HSE06+D3(BJ) gives neutral interstitial hydrogen in trigonal Sn2GeS2Se4 (P3m1) (36-atom cell) a calculated widest gap near the Fermi level of 0.251 eV and a calculated gap between filled and empty levels of 0.000 eV. LDA gives triclinic Sn4RuP4 (P1) (remark: doubtful: it includes the strain energy of another functional's geometry) an energy of formation of -0.1 eV per atom. r2SCAN+D3(BJ) gives a 2D slab of rhombohedral zinc telluride (R-3m) (3 layers) an electron affinity of 3.9 eV. When ZnTe (cubic, F-43m) is measured, the electron affinity is 3.53 eV (298 K). r2SCAN gives a neutral nickel-on-niobium antisite in hexagonal NbNi2Al (P6_3/mmc) (32-atom cell, from the pure elements) a defect formation energy of 2.0 eV. r2SCAN gives vanadium substituting for tantalum (site 2 of 2) in triclinic Ta2W3S8Se2 (P1) (1 in 4) a density of states within about 0.4 eV of the Fermi level of 0.240 states/eV per atom. r2SCAN predicts that beta-RbCO2(010) (11.3 Å film) has a work function of 3.9 eV. r2SCAN+rVV10 predicts that monoclinic Ag2Cr2SiS6(010) (C2/m) (15.4 Å film) (remark: not the ground state) has an ionization potential of 5.5 eV. HISS predicts that orthorhombic CaTiN2(100) (Pmmn) (9.0 Å film) has a calculated band gap of 3.0 eV. TM gives Se substituting for P (site 1 of 3) in Al2B6N5P3 (P3m1) (8.33% Se) (remark: doubtful) a net spin moment of the cell of 0.249 μB and a largest spin moment on one atom of 0.003 μB. PBEsol predicts that tetragonal SrCu4Ga4 (I4/m) has a bulk modulus of 84 GPa. HSE06 predicts that Ge substituting for Si in Mn2Ni3Si (P63/mmc) (1 in 6) has a density of states within about 0.4 eV of the Fermi level of 0.322 states/eV per atom, a spin polarisation near the Fermi level of 4.14 %, a net spin moment of the cell of 56.49 μB and a largest spin moment on one atom of 4.246 μB. rVV10 predicts that indium substituting for tungsten in hexagonal Ta2NbWS8 (P-6m2) (1 in 4) has a density of states within about 0.4 eV of the Fermi level of 0.625 states/eV per atom. vdW-DF-cx gives a neutral calcium-on-palladium antisite in tetragonal CaPd2In7 (I4/mmm) (30-atom cell, from the pure elements) (remark: doubtful: it includes the strain energy of another functional's geometry) a defect formation energy of 1.9 eV. r2SCAN predicts that tetragonal MgAu2Bi(110) (P4/mmm) (4.8 Å film) has a surface energy of 0.6 J/m². HSE06 gives Cu substituting for Ag in La2AgBi (P4/mmm) (1 in 8) (remark: doubtful: it includes the strain energy of another functional's geometry) a substitution energy of 0.4 eV. r2SCAN predicts that rhombohedral Y2CSe (R-3m) has an elastic constant C44 of 76.62 GPa, a Poisson's ratio (Hill average) of 0.213, a longitudinal speed of sound in a polycrystal of 6.022 km/s, a transverse speed of sound in a polycrystal of 3.638 km/s and an elastic Debye temperature of 439.6 K.